Calculated properties

* oxygen vacancy (V_O) close to the interface between amorphous HfO₂ and amorphous In₂O₃, at a depth of 5.4 Å in amorphous HfO₂ from interface 1: r2SCAN (remark: one site in one model; one charge is only metastable; the defect moves or rebonds away from this site; a lower structure may be missing; the same calculation in HSE06 missed its lab check) (+2/+1) charge transition level above the a-In₂O₃ VBM 4.18 eV, (+2/0) charge transition level above the a-In₂O₃ VBM 3.23 eV
* gallium dangling bond bonded to three N with Zn substituted for the gallium atom, near the interface of SiO₂ on the polar faces of GaN, SiO₂/GaN interface 1, gallium-polar (0001) orientation of the GaN, 0.6 Å into the GaN: HISS (remark: one site in one model; a hybrid's energy for a metal is a doubtful reference; not checked against measurements) passivation reaction energy (negative if exothermic) exchanging atoms with hcp Zn and α-Ga (Fermi level at mid-gap of GaN) 0.63 eV
* a single Co adatom on Ru(0001) with Ir in a quarter of its top layer: transition-state theory on RPBE with r2SCAN+rVV10's prefactor (remark: not checked against measurements; the added element's arrangement is assumed) per-path rate constant for hopping in the lowest-barrier direction at 25 °C 3.5e+08 s⁻¹, per-path rate constant for hopping in the lowest-barrier direction at 100 °C 2.1e+09 s⁻¹, per-path rate constant for hopping in the lowest-barrier direction at 250 °C 1.6e+10 s⁻¹, per-path rate constant for hopping in the lowest-barrier direction at 400 °C 5.1e+10 s⁻¹
* tetragonal (P42/nmc) ZrO2 with Sn on 6.25% of the cation sites, clamped to the polar phase's (111) plane at 0% biaxial strain, in its own lowest orientation, one quasi-random Zr30Sn2O64 cell: r2SCAN (remark: not checked against measurements) ⟨ε∞⟩ 5.03
* (111) face of bare rhodium, ordered monolayer of the sulfonic acid C6H6O3S (R-SO3H → RSO3* + ½ H2, R = phenyl), molecular coverage 3.22 nm⁻², 1 per periodic cell: r2SCAN+rVV10 on rev-vdW-DF2 geometries (remark: this kind of calculation missed its lab check; such changes were mostly too negative) ΔWF upon coating -2.48 eV
* θ-Al2O3 [C2/m], F on O's site next to Ga on Al's site, in its lowest form at each charge: DD-r2SCAN (remark: the pair may not be bound; not checked against measurements) (+1/-1) CTL above the VBM 6.53 eV, shift per unit pressure of the (+1/-1) defect level measured from the valence band edge, ET − EV 11 meV/GPa, d[EC − ε(+1/-1)]/dP 34 meV/GPa
* aqueous Si-O scission with OH⁻ as the etching species (Si(OSiH₃)(OH)₂-OSiH₃ cluster for SiO₂), explicit solvation by 2 further H2O, 1 mol dm⁻³ etchant, by an associative mechanism: DLPNO-CCSD(T)/CBS//B3LYP-D4 plus ωB97M-V/SMD solvation (remark: this method missed its lab check; the change with temperature is unreliable) log10 of the reaction rate per bond in 1/s from the Eyring equation at 80 °C with 1 M etchant 4.1
* gallium antimonide, nickel replacing gallium (Ni_{Ga}), total spin moment of 2 μB in the -1 charge state and 1 μB in the -2 charge state: r2SCAN (remark: one charge would lose its carrier to a band) ΔQ in the one-dimensional configuration coordinate diagram (-1/-2) 2.71 amu^½ Å, max. atomic displacement, -1/-2 0.11 Å
* Ni substituting for one Si atom in the first atomic plane of the Si-terminated (021) surface of TiSi₂ in the C49 structure, a < c < b setting, Ni displaced off-site: rev-vdW-DF2 (remark: this method missed its lab check on pure metals; the real surface would probably be partly covered by its own adatoms) substitution energy E_sub (Ni from FM bulk Ni, Si to bulk Si) 0.60 eV
* (0001) GaN capped with Al₂O₃, O atom (bonded to 3 Al at 1.75 to 1.82 Å; 2.6 Å from the defect's centre; 3.3 Å into the amorphous Al2O3 from the interface at the N face (000-1) of GaN) at interstitial H (charge -1; 3.2 Å into the amorphous Al2O3 from the interface at the N face (000-1) of GaN) in a stack: HSE06 ΔSCF (remark: atoms' shifts narrowly missed their lab check; one small model of the interface; the glass has partly ordered; includes a wider rearrangement of the stack) O 1s binding energy shift relative to the average inside the defect-free amorphous Al₂O₃ -0.99 eV
* amorphous In-Ga-Zn oxide (In:Ga:Zn = 1:3:6), nearest metal to an H on metal at an O vacancy holding one H (charge -1; with two electrons trapped on metals): LAK ΔSCF on r2SCAN geometries (remark: not checked against measurements; a learned potential made the glass; without the cell's charged background, about 0.2 eV higher per unit of positive charge; some sites may ionize in a larger cell; some sites include a lasting rearrangement of the glass; most sites are probably less stable than at charge +1) Zn 2p BE shift vs. the defect-free film's Zn mean (average of 16 Zn sites) 0.07 eV, minimum Zn 2p core-level shift (CLS) across 16 Zn sites, referenced to the mean Zn binding energy in the defect-free film -0.38 eV, XPS binding-energy shift of Zn 2p from the zinc average in the defect-free film (highest value among 16 sites where the probed atom is Zn) 0.46 eV
* surface Ni(PF₃)₄ splitting into Ni(PF₃)₃ and PF₃, all adsorbed, on Ni/Si-terminated NiSi(111) precovered with 2.6 N(CH₃)₂ per nm², A = 1.54 nm²: harmonic transition-state theory on optB88-vdW//rev-vdW-DF2 (remark: the same calculation in rev-vdW-DF2 missed its lab check on clean surfaces' barriers; no saddle was found on the path; may be too fast, as any rise to the separated fragments isn't counted) 200 °C forward rate constant, log10(k/s⁻¹) 4.1, 300 °C forward rate constant, log10(k/s⁻¹) 6.0, 400 °C forward rate constant, log10(k/s⁻¹) 7.3, log10(sr) at 300 °C, with sr the reactive sticking coefficient without blocking by the layer -4.8
* β-Si₃N₄(0001) with 6.0 Si-H and 6.0 NH per nm², etch step (*N)2(*NH)SiH + H2O(g) → (*N)2SiH(OH)···*NH2 (H2O adding across the Si-N back bond (to *NH)), in-plane cell area of 1.50 nm²: HSE06-D3(BJ)//r2SCAN+rVV10 with a ωB97M-V cluster correction (remark: r2SCAN+rVV10 missed its lab check on barriers) activation energy Ea with respect to the adsorbed reactant state 1.67 eV, TS energy relative to isolated reactants 1.30 eV, activation energy of the reverse reaction 0.73 eV, overall energy barrier (largest rise from any state to a later one) 1.67 eV
* non-crystalline In–Ga–Zn oxide with [In]:[Ga]:[Zn] = 2:3:1, Zn atom (bonded to 5 O; to 4 O without the defect; 2.46 Å from the defect) at interstitial H (charge -1; as a hydroxyl; nearest metals Ga at 2.3 Å, Zn at 2.5 Å, Zn at 2.8 Å, Ga at 2.9 Å and In at 2.9 Å): r2SCAN (remark: not checked against measurements; a learned potential made the glass; it may ionize in a larger cell; metals trap two of the electrons, and in HSE06 such forms are almost never as stable as charge +1; without the cell's charged background, about 0.2 eV higher per unit of positive charge; with the core hole its sign may differ) initial-state chemical shift of the Zn 1s binding energy from its mean in the defect-free film -0.23 eV, change in the atom's initial-state Zn 1s binding energy on introducing the defect -0.43 eV
* S diffusion along the coincidence interface between Ir (111) and the N-terminated (0001) face of WC-type TaN, near-coincidence 16:13 cell, rotated through 13.9°, TaN layer under 2.7% and 2.7% in-plane strain: PBEsol (remark: the same calculation in r2SCAN missed its lab check; an idealized interface) Q along [-101] (formation + migration) 1.90 eV, Q along [1-21] (formation + migration) 1.90 eV, activation energy in the easiest direction minus the bulk value -1.12 eV, difference between grain-boundary and bulk activation energies plus segregation energy (lowest-barrier direction) -3.60 eV
* α-cristobalite SiO2(101) with 4.9 single silanols per nm², band of the O-H stretch of hydrogen-bonded OH bonded to Si (one mode per cell) at the reacting site after the step O-HfCl3* + O → O-HfOCl2* + Cl (earlier: HfCl4 binds at O-H and loses Cl as HCl), 1.6 nm² cell: rev-vdW-DF2 (remark: not checked against measurements; the product may have lower forms) infrared intensity per cell for polarization perpendicular to the surface 220 km/mol
* a bilayer of H-WSTe (Te-W-S from the bottom) on H-WSTe (S-W-Te from the bottom) sliding from AbA BcB to AbA CaC stacking, sites lettered from the bottom, anions in capitals: optB86b-vdW (remark: not checked against measurements; sensitive to the choice of valence shells) shear domain-wall energy per unit length in the FK model 0.887 eV/nm, FK-model line energy of a tensile stacking boundary 1.376 eV/nm, width of a tensile domain wall in the Frenkel–Kontorova model 6.84 nm
* gas-phase ligand-exchange reaction MoH(O)₂Cl + SiH₄ → MoH₂(O)₂ + SiH₃Cl: ωB97X-D3(BJ) ΔS_rxn at 298 K and 1 bar 6.3 J/(mol K), change in zero-point energy on reaction 1.1 kJ/mol
* amorphous Ga-Zn-O with Ga:Zn = 1:5, O atom (neighbours Ga at 1.84 Å (which has 4 O), Zn at 1.98 Å (4 O), Zn at 2.00 Å (4 O)), quenched structure 7, no defects, broadening of 1 eV, energy axis shifted so the ZnO peak matches experiment: r2SCAN with half a core hole (remark: not checked against measurements; a learned potential made the glass) oxygen K-edge photoabsorption cross section at peak 1 of 2 1.32 Mb, O K-edge XAS peak cross-section (peak 2 of 2) 0.51 Mb
* polar-oriented Al₀.₂₅Ga₀.₇₅N with Si₃N₄ overlayers, N atom (bonded to 1 H at 1.01 Å and 3 Ga at 1.95 to 1.96 Å; bonded to the added H; 4.0 Å into the Al0.25Ga0.75N from the interface at the metal face (0001) of Al0.25Ga0.75N) at interstitial H (charge +1; 3.9 Å into the Al0.25Ga0.75N from the interface at the metal face (0001) of Al0.25Ga0.75N) in a stack: r2SCAN ΔSCF on HSE06 geometries (remark: atoms' shifts narrowly missed their lab check; one small model of the interface) N 1s binding energy shift with respect to the same atom without the defect 1.31 eV
* (100) surface of MgO, initially bare, where 5.7 O per nm² are each replaced by 2 Cl, recoil ejection of MgCl from the surface, MgCl kicked as a unit along the outward surface normal, shared ligands included, bound by 5 Mg-Cl and 1 Cl-Mg bonds, Mg 1.42 Å below the topmost atom, 1.41 nm² supercell, T = 0 K: PBEsol on r2SCAN geometries (remark: not checked against measurements) energy to remove a neutral MgCl fragment to infinity without any relaxation 7.16 eV
* low-density a-InGaZnO₄ (ρ = 5.53 g/cm³), In atom (with a share of the trapped electrons; neighbours O at 2.18, 2.20, 2.29, 2.33 and 2.41 Å; nearest metal In at 3.11 Å; 1.89 Å from the defect) at an O vacancy with one H 2.6 Å away (charge -1; as H on metal; the missing O was bonded to 2 In and 1 Zn; the metals nearest to the vacant site are In at 1.5 Å, In at 1.9 Å, Zn at 3.3 Å, Zn at 3.4 Å and Zn at 3.5 Å): HSE06 on r2SCAN geometries (remark: such values missed their lab check, which had only other elements; a learned potential made the glass; the structure isn't a minimum in HSE06; metals trap two of the electrons, and in HSE06 such forms are almost never as stable as charge +1) ¹¹⁵In NQCC (C_Q) 167 MHz, quadrupolar asymmetry parameter ηQ 0.74
* aluminum nitride, aluminum on the nitrogen site (Al_{N}), total spin moment of 2 μB in the 0 charge state and 1 μB in the -1 charge state: HSE06 (remark: from an extrapolated curve; such barriers missed their lab check, and real ones can be far lower) classical barrier to electron trapping by the defect in charge state 0, from configuration-coordinate curves 0.31 eV
* Ru(CO)₃* → Ru(CO)₂* + CO* on Al/Ru-terminated RuAl(110): harmonic transition-state theory on r2SCAN+rVV10//rev-vdW-DF2 (remark: the same calculation in rev-vdW-DF2 missed its lab check on barriers; the slab's lower magnetic state isn't used) 200 °C forward rate constant, log10(k/s⁻¹) 11.8, 300 °C forward rate constant, log10(k/s⁻¹) 12.0, 400 °C forward rate constant, log10(k/s⁻¹) 12.1, log10 kb (s⁻¹ per site, unit coverages) at 300 °C 10.2
* pristine rutile GeO₂(110) after substitution of 2 F for each of 0.9 O/nm², cell area 1.07 nm²: r2SCAN+rVV10 (remark: sensitive to the slab's thickness) E_VBM − E_vac for the upper half of the slab -8.51 eV, conduction band edge of the slab's upper half on the absolute (vacuum) scale -6.17 eV
* Pb adatom on a free-standing 1T-PtSe₂ monolayer containing a single top-layer Se vacancy, at the saddle point for penetration through the sheet: r2SCAN+rVV10 atomic moment of lead by Hirshfeld analysis 0.00 μB, net spin moment 0.0 μB
* gaseous W(CO)5(thf), name: pentacarbonyl(tetrahydrofuran)tungsten: PBE0-D3(BJ)//ωB97X-D3(BJ) (remark: not checked against measurements) IP_vert 7.45 eV, adiabatic ionisation energy 7.27 eV, vertical electron affinity 0.57 eV, adiabatic electron affinity for forming the anion as weakly bound fragments 1.28 eV, vertical detachment energy of the anion (weakly bound fragments) 2.55 eV
* HZO [Pc, no. 7], strontium replacing hafnium (Sr_{Hf}), total spin moment of 1 μB in the +1 charge state and 0 μB in the 0 charge state: HISS (remark: the same atoms are lower as another defect; such values missed their lab check) vertical emission energy for radiative electron capture at charge state +1 3.76 eV
* m-zirconia, zinc replacing zirconium (Zn_{Zr}), total spin moment of 0 μB in the 0 charge state and 1 μB in the -1 charge state: r2SCAN (remark: one charge is never the lowest (negative U); from an extrapolated curve; such values missed their lab check) ΔE_rel at q = 0, initial geometry q = -1 2.79 eV, ΔE_rel at q = -1, initial geometry q = 0 3.77 eV
* Al(C2H5)2(hfac) adsorbed on Al/Cu-terminated η2-CuAl(001) (axes b < c < a), hfac: hexafluoroacetylacetonate: rev-vdW-DF2 longest carbon-fluorine bond length in the adsorbate 1.37 Å
* Mg6 cluster on Ag(111), most stable structure located, not reacted with the substrate: PBEsol (remark: the same calculation in r2SCAN+rVV10 missed its lab check) energy gain per atom on clustering of isolated adatoms (positive if clustering is favorable) 0.11 eV, energy to remove one atom from the cluster as an isolated adatom 0.25 eV, ΔE per atom relative to bulk metal -0.01 eV, per-atom atomisation energy of the adsorbed cluster into gas-phase atoms, leaving the clean slab 1.73 eV, splitting energy into 4-atom + 2-atom adsorbed clusters 0.52 eV, splitting energy into 3-atom + 3-atom adsorbed clusters 0.33 eV
* Si(100)-(2×1), with one F on each dimer atom, C atom (bonded to 3 H and N; C-N 1.47 Å; one of 2 alike) of intact adsorbed Zr(NMe2)4, coverage 0.85 per nm²: HSE06 ΔSCF on r2SCAN+rVV10 geometries (remark: its lab check passed, but had no case like this; at best metastable, as a reacted form is lower) C 1s BE (vs. E_vac of the adsorbate-free surface, one-point calibration to experiment) 291.59 eV